Calculated properties

Compound  System  Method  Remark  Result
bare Ru(0001)  reaction Ru(dmbd)(CO)3 → Ru(dmbd)(CO)2* + CO* (Ru(dmbd)(CO)3 = tricarbonyl(2,3-dimethylbutadiene)ruthenium) at a full inhibitor layer of aniline (bound by aniline → C6H6N* + ½ H2; 1.9 per nm²), less one molecule per cell,, 1.57 nm² cell  r²SCAN+rVV10  not checked against measurements  energy change of reaction from isolated reactants to adsorbed products -4.82 eV
B2 ruthenium aluminide  Mg_Ru  r2SCAN  not checked against measurements  elastic dipole P, with P_ij = P δ_ij (positive for expansion of the host) 8.0 eV
transition state for B diffusion into Si-terminated CoSi₂(111)  θ_B = 2.0 atoms/nm², between the lowest surface minimum and the lowest subsurface minimum at depth ≤ 2.58 Å  rev-vdW-DF2  -  B height above the topmost atoms of the clean surface -1.66 Å; closest boron–silicon contact distance 1.91 Å; closest boron–cobalt contact distance 2.06 Å; Bader net atomic charge Q(B) -0.99 e
aqueous cleavage of the Si-N bond of Si(NH2)3-NH2 (a cluster model of silicon nitride) by water (helped by acetic acid)  associative attack at 1 molar etchant, with 3 more water molecules included explicitly  ωB97M-V/SMD//B3LYP-D4  this method missed its lab check  ΔG(separated reactants → reactant complex) at 25 °C -0.5 kJ mol⁻¹; relative Gibbs energy of TS1 (Si-O formation, 25 °C, separated reactants taken as zero) 19.0 kJ mol⁻¹; ΔG for forming the first intermediate, an adduct, from the separate reactants at 25 °C -6.2 kJ mol⁻¹; ΔG of the second intermediate vs. separated reactants (adduct, 25 °C) -13.8 kJ mol⁻¹; G_rel of the 3rd intermediate (adduct, T = 25 °C, zero at isolated reactants) -17.5 kJ mol⁻¹; free energy of the H-transfer transition state TS3 relative to the isolated reactants at 25 °C -5.4 kJ mol⁻¹
polar orthorhombic (Pca2_1) ZrO₂, Gd on 6.25% of cation sites, Ce on 3.12% of cation sites, compensating O vacancies on 1.56% of O sites  cell and ions relaxed to zero stress, single Zr₂₉Gd₂CeO₆₃ SQS cell  r2SCAN  -  one third of the trace of the static dielectric tensor at fixed strain 27.1; ε_a at fixed strain (static, long axis) 22.5; κ along b (static, fixed strain) 28.4; polar-axis (c) static dielectric constant, strain-clamped 30.4
the gas-phase dissociative ionization e⁻ + CoO(OH) → CoO + OH⁺ + 2 e⁻  -  PBE0-D3(BJ)//ωB97X-D3(BJ)  not checked against measurements  thermochemical threshold at 0 K 16.88 eV
clean Ni(100) surface after uptake of 12.5 S atoms/nm²  0.96 nm² slab cell  r²SCAN+rVV10  a rebuilt layer, which a real surface needn't reach; from a provisional projection; this coverage is unstable against its neighbours, or a lower structure was missed  ICOHP(S-Ni), mean for added S bonded to 4 Ni -2.39 eV; mean ICOBI per S–Ni bond, added S with 4 Ni neighbors 0.36
tetragonal Hf₀.₅Zr₀.₅O₂ in P42/nmc with non-compensating O vacancies at 1.56% of the O sites  cell and ions relaxed to zero stress, single Hf₁₆Zr₁₆O₆₃ SQS cell  r²SCAN+rVV10  this method missed its lab check; functionals disagree widely  one third of the trace of the static dielectric tensor at fixed strain 60.9; smallest principal static relative permittivity, strain-clamped 17.8; intermediate principal clamped static permittivity ε^S 81.1; largest principal static ε_r at constant strain 83.7
Si(111):H (1 H per top Si)  etch step (*Si)GeH2(OH) + H2O(g) → *SiH + GeH2(OH)2(g) (H2O breaking the last Ge-Si back bond), A_cell = 1.15 nm²  rev-vdW-DF2//r²SCAN+rVV10  r2SCAN+rVV10 missed its lab check on barriers; the reference surface relaxed to a lower form  activation barrier relative to the adsorbed reactants 1.71 eV; E(TS) − E(separated reactants) 1.36 eV; reverse activation barrier with respect to the adsorbed final state 1.36 eV
Mo monomer on W(100)  -  r²SCAN+rVV10  the slab's magnetism may be an artefact  energy change on exchange with a surface atom 0.317 eV
dissociative attachment process e + SbH₂ → H⁻ + SbH in the gas phase  -  r²SCAN-D4//ωB97X-D3(BJ)  not checked against measurements  thermochemical threshold at 0 K 1.92 eV
aqueous reaction with reactants H₂O₂ and Ge(OH)₃(GeH₃) and products H₂O and Ge(OH)₃(OGeH₃)  1 M undissociated species in pure water, implicit solvent only  ωB97M-V/C-PCM//B3LYP-D4  checked against only a few measurements  Gibbs free energy of reaction at 25 °C -367.6 kJ mol⁻¹